First-principles data

Hf–O rupture in Hf(OH)3–OAl(OH)2(H2O) by H3O⁺-accompanied HF in aqueous medium (cluster model, doped or mixed HfO2), 3 more waters included explicitly, 1 mol dm⁻³ etchant with its components already associated, metal first takes up the new ligand; ωB97M-V/C-PCM//B3LYP-D4 (remark: this method missed its lab check; the metal has fewer neighbors than in many solids, so may react far more easily than its film; the metal may hold too few waters; ωB97M-V's barriers on metals are below measured ones; forms with a further bridge, which can be much lower, were left out); Gibbs energy barrier at 25 °C (largest rise from the reactants or any minimum reached first): 54.4 kJ/mol; log10 of the Eyring rate per bond in s⁻¹ (25 °C, 1 mol/L of preassociated etchant): 3.3
Ge(100)-2×1 with the dangling bond of every dimer atom saturated by one Br, etch step (*Ge)GeBr3 + HBr(g) → *GeH + GeBr4(g) (HBr breaking the last Ge-Ge back bond; once the site has reacted with 2 Br2), 1.28 nm² surface cell; r²SCAN+rVV10 (remark: includes the strain of a crowded layer; may include the relief of strain in an etched pit; other bonds change too); length of the new Ge-H bond in the product: 1.52 Å
amorphous oxide of Ga and Zn in the atomic ratio 2:1, O atom (bonded to 2 Ga and 1 Zn; 3.99 Å from the defect) at interstitial H (charge -1; as H on metal; nearest metals Zn at 1.6 Å, Ga at 1.8 Å, Ga at 2.9 Å, Zn at 3.1 Å and Zn at 3.2 Å); DFT-r2SCAN (remark: such values missed their lab check; a learned potential made the glass; usually not the lowest form at this charge); quadrupole coupling C_Q of ¹⁷O: -5.04 MHz; field-gradient asymmetry η: 0.81
wurtzite AlN with 4.17% Sr and 4.17% Si on the cation sublattice, 0 GPa, one Al44Sr2Si2N48 quasirandom supercell, spatially uniform +P to −P switching through P6_3/mmc; r²SCAN+rVV10 (remark: not checked against measurements); switching barrier: 287.6 meV per formula unit; energy of the reversed state relative to the start, with the dopants left in place: 4.4 meV per formula unit; spontaneous polarization (half the charge switched along c): 132.9 μC/cm²
c-ZnS:Al (F-43m) with Al_Zn on 6.25% of Zn sites, 1.6×10²¹ cm⁻³, periodic charge-neutral doping, pristine r2SCAN lattice constants, SOC not included; HSE06 on r²SCAN geometries (remark: not checked against measurements); dopant scattering potential for electrons (rms matrix element times cell volume, between states 1.17 Å⁻¹ apart and 1.21 eV from the band edge): 6 eV Å³
cerium-doped cubic SrTiO3 (space group Pm-3m), 3.7% Ti-site substitution, 6.2×10²⁰ cm⁻³, periodic charge-neutral doping, pristine r2SCAN lattice constants, SOC not included; DFT-r2SCAN (remark: not checked against measurements; forms that distort the whole host were lower); number of free carriers per dopant in the host's bands: 0.00
m-HfO2, (Cu_i + In_Hf) complex, charge -1, spin 1/2, about C1 symmetry, nucleus: Cu with 3 O at 1.96 to 2.27 Å, 1 In at 2.58 Å and 3 Hf at 2.58 to 2.76 Å, part of the defect and with the most spin; DFT-HSE06 (remark: this charge is never the stable one); net spin on the atom (in its Voronoi cell): 0.264 electrons; net s spin on the atom (in its PAW sphere): 0.076 electrons; net p spin on the atom (in its PAW sphere): 0.033 electrons; net d spin on the atom (in its PAW sphere): 0.006 electrons
O vacancy near the Al2O3/In-terminated InAs(001) interface, 4.5 Å into the amorphous Al2O3 from interface 2, the lower cation-terminated (001) face of InAs against Al2O3, at a site bonded to 3 Al, Fermi level at the VBM of InAs, against O2 molecules; HISS (remark: one site in one model; includes a wider rearrangement of the stack; a nearby site is lower; a lower state of another sort isn't counted; a lower structure may be missing; not checked against measurements); formation energy (charge +2): 2.56 eV
PdSi [Pnma], free-standing 0.43 nm diameter [001] nanowire, 6 atoms per repeat, as Pd3Si3; RPBE on rescaled r²SCAN geometries (remark: partly reconstructed from the ideal cut); density of states at the Fermi level (broadened, with the Fermi level inside its gap): 0.0001 states/(eV atom)
6-atom Co cluster on the bare m-WO3(001) surface, lowest-energy structure lying parallel to the surface; r²SCAN+rVV10 (remark: may include a change of the surface itself; an atom lies within the surface; the flat form isn't level); shortest Co-Co distance within the cluster: 2.24 Å; shortest distance to a surface O atom: 1.83 Å; net Bader charge on the cluster: 3.21 e; net Hirshfeld spin moment on the cluster: 11.9 μB; adhesion energy against the free cluster frozen in this shape (positive if bound): 9.36 eV
reaction Mo((CH3)3CN)2(HN(CH3)2)(NH)* → Mo((CH3)3CN)2(NH)* + HN(CH3)2* on Mo/N-terminated β-Mo2N(001); RPBE//rev-vdW-DF2 (remark: this method puts whole depositions too far uphill); reaction energy (each species adsorbed separately): -0.95 eV
wurtzite AlN with 12.5% Mg and 4.17% W on the cation sublattice, 0 GPa, one Al40Mg6W2N48 quasirandom supercell, spatially uniform +P to −P switching through P6_3/mmc; r²SCAN+rVV10 (remark: this method missed its lab check; real films switch at far lower fields); intrinsic coercive field from the path's steepest slope (forward): 20.1 MV/cm; intrinsic coercive field from the path's steepest slope (backward): 20.7 MV/cm
the reaction Zr(N(CH3)2)2* → Zr(N(CH3)2)* + N(CH3)2* on Al-terminated D023-ZrAl3(110); r²SCAN+rVV10//rev-vdW-DF2 (remark: this method puts whole depositions too far uphill); reaction energy (each species adsorbed separately): 0.01 eV
reaction Co(iPr-amd)2* → Co(CH3CH(CH3)NC(CH3)NC(CH3)CH3)(iPr-amd)* + H* on Co/Si-terminated CoSi(100) precovered with 2.6 CH3 per nm², 1.56 nm² cell, iPr-amd: N,N'-diisopropylacetamidinate; optB88-vdW//rev-vdW-DF2 (remark: the same calculation in rev-vdW-DF2 missed its lab check on clean surfaces' barriers; a bond is so stretched that an adsorbate may be little more than its pieces; the barrier may be far too high, as the path may not begin at the reactant's lowest pose); activation barrier from the adsorbed reactant: 0.97 eV
amorphous oxide of In and Zn in the atomic ratio 2:1, O atom (neighbours In at 2.13 Å (which has 6 O), In at 2.18 Å (5 O), In at 2.19 Å (6 O), In at 2.23 Å (4 O); 2.61 Å from the defect) at an O vacancy with one H 3.1 Å away (charge 0; as H on metal; the missing O was bonded to 3 In and 1 Zn; the metals nearest to the vacant site are In at 1.8 Å, In at 2.2 Å, In at 2.2 Å, In at 3.4 Å and In at 3.5 Å); HSE06 on r²SCAN geometries (remark: a learned potential made the glass; the structure isn't a minimum in HSE06; this form is never the stable one in HSE06); net s spin on the atom (in its PAW sphere): 0.003 electrons; net p spin on the atom (in its PAW sphere): 0.044 electrons
amorphous In-Ga oxide (In:Ga = 2:1), Ga atom (bonded to 4 O; 3.75 Å from the defect) at an O vacancy holding one H (charge +1; as H on metal; the missing O was bonded to 1 In and 2 Ga; nearest metals In at 1.6 Å, Ga at 1.9 Å, Ga at 3.2 Å, In at 3.2 Å and Ga at 3.3 Å); HSE06 on r²SCAN geometries (remark: such values missed their lab check; a learned potential made the glass; includes a lasting rearrangement of the glass; the sign means little, as η is near 1); quadrupole coupling C_Q of ⁷¹Ga: 22.3 MHz
3-atom Re cluster on the bare GaAs(110) surface, minimum-energy configuration found, non-reacted with the surface; r²SCAN+rVV10 (remark: this method missed its lab check; may include a change of the surface itself; an atom lies within the surface; a much lower form may have been missed; rests on an intact structure that is metastable against reacting with the surface; the flat form isn't level); binding energy per atom against isolated adatoms (positive if bound): 1.25 eV; energy to detach one atom as an isolated adatom: 2.40 eV; energy per atom relative to the bulk metal: 2.89 eV; binding energy per atom against free atoms (positive if bound): 5.07 eV
zircon (ZrSiO4), (Y_Zr + F_O) complex, energetically preferred configuration in each charge state; DD-r²SCAN (remark: the supercell may bias an open shell's anisotropy; not checked against measurements); lowest principal value of the elastic dipole (positive if it expands the crystal) (charge +1, Fermi level at the valence band top): 12.8 eV; middle principal value of the elastic dipole (positive if it expands the crystal) (charge +1, Fermi level at the valence band top): 15.4 eV; highest principal value of the elastic dipole (positive if it expands the crystal) (charge +1, Fermi level at the valence band top): 16.0 eV
a parallel bilayer of GaSe-type AlSe on ZrS2 in AbC CaaC stacking, sites lettered from the bottom, anions in capitals, strained to a common lattice; r²SCAN+rVV10 (remark: not checked against measurements); energy relative to AbC AbbA stacking: 67.74 meV per unit cell; interlayer spacing between the facing atomic planes: 3.736 Å; electrostatic potential step (vacuum above minus below): 135.2 mV
oxygen interstitial (O_i) in a-In-Ga-Zn-O with In:Ga:Zn = 1:3:6, at a site where it rests at charge 0 as a peroxide ion, with O bonded to Ga at 1.94 Å, Ga at 1.97 Å, Zn at 2.35 Å, and O bonded to Zn at 2.06 Å, Zn at 2.32 Å, Zn at 2.49 Å; HISS (remark: a learned potential made the glass; not checked against measurements, and a related check on crystals missed; a single hole may be bound too weakly; one site in one model; a lower form of another sort isn't counted); effective correlation energy U: -0.64 eV
VN [No. 187], vacancy-mediated migration of tin, substitutional on the N site, paired with V_N; PBEsol on r²SCAN geometries (remark: not checked against measurements; a structure wasn't relaxed in its final electronic state; an upper bound; activation energies built on it missed their lab check); migration barrier (within the (001) plane): 3.66 eV; upper bound on the migration barrier (in all three dimensions): 4.15 eV; top of the highest hop in which the guest moves (above the lowest guest-vacancy pair): 2.47 eV
amorphous oxide of In and Ga in the atomic ratio 1:2, In atom (bonded to 5 O; 3.05 Å from the defect) at interstitial H (charge +1; as a hydroxyl; nearest metals Ga at 2.3 Å, Ga at 2.4 Å, In at 2.5 Å, Ga at 3.0 Å and In at 3.0 Å); HSE06 on r²SCAN geometries (remark: such values missed their lab check, which had only other elements; a learned potential made the glass); quadrupole coupling C_Q of ¹¹⁵In: 308 MHz
In-Ga-Zn oxide (amorphous, 1:2:1 metal atomic ratio), In atom (neighbours O at 2.13, 2.15, 2.22, 2.36 and 2.64 Å; H at 1.70 Å; nearest metal Zn at 2.87 Å; 1.7 Å from the defect) at interstitial H (charge -1; as H on metal; nearest metals In at 1.7 Å, Ga at 2.5 Å, Ga at 3.1 Å, Ga at 3.1 Å and In at 3.2 Å); HSE06 ΔSCF on r²SCAN geometries (remark: not checked against measurements; a learned potential made the glass; usually not the lowest form at this charge; without the cell's charged background, about 0.2 eV higher per unit of positive charge); core-level In 3d binding-energy shift (relative to its element's mean in the defect-free film): -0.33 eV
near-interface W_Ga plus H in an a-SiO2/a-InGaZnO4 stack, 0.3 Å into the a-InGaZnO4 from interface 1; DFT-HSE06 (remark: one site in one model; one charge is only metastable; the glass itself may hold the carrier; the passivant doesn't stay bonded at the defect; includes a wider rearrangement of the stack; not checked against measurements); transition level above valence band of amorphous InGaZnO4 (+1/0): 3.54 eV